DFT results

r2SCAN+SOC gives a substitutional Mn impurity at the vanadium site in cubic NbVW2 (F-43m) (1 in 8) a DOS within ~0.4 eV of EF of 0.769 states/eV per atom.